Simulation summary

DFT (r2SCAN) predicts that ScCuS₂ (No. 156) (remark: without LO-TO splitting) has a highest Γ-point phonon frequency of 369 cm-1.
r2SCAN, from the Fermi surface predicts that Mo₃B₄ (No. 71) has a mean intraband plasma frequency of 5.96 eV.
PBEsol, of the electrons alone, at long wavelengths gives Au₂CuKS₂ (No. 11) a refractive index (RI) of 2.644 and a double refraction of 0.719.
r2SCAN+rVV10 gives InAuS₂ (No. 166) a signed distance to the hull of all other phases (positive above) of -5 meV/atom.
r2SCAN+rVV10 gives HfCaS₃ (No. 62) an electron effective mass of 0.52 m₀.
DFT (r2SCAN) gives InTlS₂-III a heat of formation of -0.7 eV atom⁻¹.
DFT (r2SCAN) gives Pd2AgBi (Fm-3m) a r2SCAN plasma frequency of 5.93 eV, a r2SCAN resistivity of a square wire of width 8 nm at 300 K of 36.7 μΩ·cm, a resistivity due to phonon scattering at 77 K, calculated with Ziman's formula of 5.39 μΩ·cm, a temperature coefficient of the phonon-limited resistivity at 300 K in r2SCAN of 0.338 % per K, an electron transport lifetime τtr at 300 K (Drude model, r2SCAN) of 6.1 fs and a ρ_max/ρ_min over crystal directions in r2SCAN of 1.
DD-r2SCANH with spin-orbit coupling predicts that NaZrMnH6 (P4/nmm) has a smallest vertical gap relative to the band gap Eg, both from DD-r2SCANH of 0.14 eV.
hybrid DFT (HSE06) predicts that trigonal Bi₂Mg₃ has a theoretical min. direct gap of 0.37 eV.
PBEsol, Reuss's bound at 300 K gives Co3OsSb12 (R-3) a bulk modulus in the Reuss approximation at 300 K calculated with the PBEsol functional of 94.8 GPa.
r2SCAN+rVV10, from the optical spectrum predicts that AlGa₃Pt₂ (No. 224) has a Drude plasma energy ħω_p of 8.03 eV.
r2SCAN, for the best-conducting or the mean polarisation predicts that PdAsS (No. 31) (wavelength: 517, thickness: 200) has a lowest plasmon resonance energy (max-conductivity or avg. polarization) of 19.77 eV.
DFT (r2SCAN) gives L12 Pd₃Y (No. 221) a degree of current spin polarization (negative when minority-spin dominated) of 0.0 %, a smallest principal plasma frequency of 4.70 eV, a maximum directional plasma frequency ωp,max of 4.70 eV, an electron mean free path–resistivity product λρ_0 of 16.6 10⁻¹⁶ Ω m², a best-axis resistivity scaling figure of merit ρ0 × λ of 16.6 10⁻¹⁶ Ω m² and a ρλ along the worst axis of 16.6 10⁻¹⁶ Ω m².
hybrid DFT (HSE06) gives Sn₂MgF₆ (No. 156) a theoretical VBM–CBM gap of 5.1 eV.
DFT (PBEsol) predicts that SnPd₂Mg (No. 225) has a mass per unit volume of 8.98 g/cm^3 and a total DOS at the Fermi energy of 0.35 per eV per atom.
DFT (r2SCAN) gives Ni₂SrSi (No. 59) an energy width of the hyperbolic regime of 0.32 eV, a chroma √(a*² + b*²) of 7, a L* value of 78, a red–green coordinate a* of 1, a b* component in CIE L*a*b* color space of 7 and a lowest plasma energy Ep over electric-field directions of 1.08 eV.
a calculation of effective masses (r2SCAN on HSE06+D3's structure, without spin-orbit coupling) gives CuTe₂I (No. 1) a mean hole effective mass mh* of 1.14 m₀, a DOS effective mass of electrons mde of 0.63 m₀, a smallest principal value of the conduction-band effective mass tensor of 0.12 m₀, a largest principal value of the conduction-band effective mass tensor of 2.17 m₀, a CB to CB+1 separation ΔE at the CBM k-point of 0.57 eV and a hole density-of-states effective mass of 1.60 m₀.
r2SCAN+rVV10 predicts that AlSeBr (Pca21) has a highest Γ-point phonon frequency without LO–TO splitting of 445 cm-1, a wavenumber of the most intense Raman band in the 120–400 cm⁻¹ region of 148 cm-1, an absolute Raman efficiency of the dominant line in the 120–400 cm⁻¹ window of 588.3 10⁻⁹ per cm and steradian, a Raman efficiency summed over all non-longitudinal modes between 120 and 400 cm⁻¹ of 721.9 10⁻⁹ per cm and steradian and a peak area of the strongest Raman mode in the 120–400 cm⁻¹ region normalized to the area of the entire spectrum of 53 %.
As measured, TiCoO3 (R-3) has a density of 5 g/cm³ (rhombohedral, 298 K). r2SCAN+U predicts that ilmenite TiCoO₃ has a mass per unit volume of 4.96 g/cm^3 and a signed distance to the hull of all other phases (positive above) of -1 meV/atom.
DFT (PBEsol) gives MgCu2-type Al₂Ca a resistivity of a square wire of width 8 nm at 300 K of 26.7 μΩ·cm.
DFT (PBEsol) predicts that Cu3Te2S (Amm2) has a heat of formation of -0.1 eV atom⁻¹.
DFT (r2SCAN) predicts that OsPS (No. 14) has a heat of formation of -0.6 eV atom⁻¹.
crystal optics for second-harmonic generation (r2SCAN+rVV10's bands, shifted to HSE06's gap) gives SnHPO₃ (No. 146) (wavelength: 1064) a birefringence Δn at 1064 nm of 0.072 and a minimum phase-matchable second-harmonic wavelength λSH of 353 nm.
DFT (PBEsol) gives AlYSi (No. 63) a resistivity of a square wire of width 8 nm at 300 K of 26.7 μΩ·cm.